First-principles data

With LDA, we obtain for AuCa2Sr(110) (P4mm) (10.6 Å thick) (remark: doubtful: it includes the strain energy of another functional's geometry) a surface energy σ of 0.75 J m-2.

Calculations on Sn3Pd4Mg2(001) (C2/m) (9.1 Å thick) with PBEsol yield a surface energy σ of 0.88 J m-2.

With r2SCAN+SOC, we obtain for the (100) surface of TaNb2Mo5 (I4/mmm) (11.2 Å film) a surface energy σ of 2.87 J m-2.

With SOGGA, we obtain for ScCaSe2(10-10) (R-3m) (5.7 Å thick) (remark: doubtful: it includes the strain energy of another functional's geometry) a surface energy σ of 1.12 J m-2.

Calculations on AlIn4As5(100) (I-4) (14.2 Å thick) with r2SCAN yield a surface energy σ of 0.91 J m-2.

Calculations on the (010) surface of CdZnO2 (Cmc21) (12.6 Å film) with PET-OMat-S (machine-learned potential) yield a surface energy σ of 0.91 J m-2.

Calculations on the (001) surface of Pd5AuIn6 (P2/m) (20.9 Å film) with PET-OMAD-S (machine-learned potential) (remark: doubtful) yield a surface energy σ of 0.82 J m-2.

Calculations on Ni4CaSb2(100) (P42/mnm) (11.3 Å thick) with HSE06 (remark: doubtful: it includes the strain energy of another functional's geometry) yield a surface energy σ of 0.83 J m-2.

Calculations on PdRh2Si2(101) (P4/mbm) (10.3 Å thick) with PBEsol yield a surface energy σ of 2.08 J m-2.

Calculations on the (11-20) surface of KCd2Zn2As3 (R-3m) (8.4 Å film) with PBEsol yield a surface energy σ of 0.45 J m-2.

With rev-vdW-DF2, we obtain for WSi(100) (P4/nmm) (11.0 Å thick) (remark: doubtful: it includes the strain energy of another functional's geometry) a surface energy σ of 3.30 J m-2.

With r2SCAN, we obtain for IrTaTi2(110) (P4/mmm) (6.5 Å thick) a surface energy σ of 2.39 J m-2.

Calculations on the (11-20) surface of Ti4SnBiN2 (P-6m2) (8.0 Å film) with LDA (remark: doubtful: it includes the strain energy of another functional's geometry) yield a surface energy σ of 1.67 J m-2.

With LDA, we obtain for LaSeCl(100) (Pnma) (7.5 Å thick) (remark: doubtful: it includes the strain energy of another functional's geometry) a surface energy σ of 0.89 J m-2.

Calculations on RuCrNbTa(110) (P4mm) (6.6 Å thick) with MS-PBEl (remark: doubtful: it includes the strain energy of another functional's geometry) yield a surface energy σ of 2.86 J m-2.

With PET-OMAD-S (machine-learned potential), we obtain for the (10-10) surface of ZrAgAl (P-62m) (5.9 Å film) a surface energy σ of 1.87 J m-2.

Calculations on Cu4PdPt5(101) (P4/mmm) (10.8 Å thick) with MACE-MPA-0 (machine-learned potential) yield a surface energy σ of 1.76 J m-2.

With MACE-MPA-0 (machine-learned potential), we obtain for the (100) surface of SrCaGe (P4/nmm) (17.1 Å film) a surface energy σ of 0.54 J m-2.

Calculations on the (11-20) surface of Rb2LiIrH6 (P-3m1) (8.9 Å film) with r2SCAN yield a surface energy σ of 0.37 J m-2.

With HSE03, we obtain for Al5In(110) (P4/mmm) (4.2 Å thick) (remark: doubtful: it includes the strain energy of another functional's geometry) a surface energy σ of 0.82 J m-2.

Calculations on Sn2Zn2Sr(010) (P21/m) (9.0 Å thick) with PBEsol+D3(BJ) (remark: doubtful: it includes the strain energy of another functional's geometry) yield a surface energy σ of 1.02 J m-2.

With SevenNet-0 (machine-learned potential), we obtain for Ag6LaSr2(10-10) (P6/mmm) (7.1 Å thick) a surface energy σ of 0.55 J m-2.

With PET-OMAD-S (machine-learned potential), we obtain for the (001) surface plane of rhodium germanide (RhGe) (Pnma) (9.7 Å thick) a surface energy σ of 1.70 J m-2.

Calculations on HgMgTe2(100) (Pmn21) (11.5 Å thick) with LDA (remark: doubtful: it includes the strain energy of another functional's geometry) yield a surface energy σ of 0.34 J m-2.